Computed values

PBEsol run on Mg2HgSeTe2 in I-4m2 finished: calculated density = 5.179 g/cm^3, average nearest-neighbor distance = 2.697 Å, a = 4.505 Å, unit cell dimension c = 18.43 Å, mean Mg-site bond distance (CN = 4) = 2.691 Å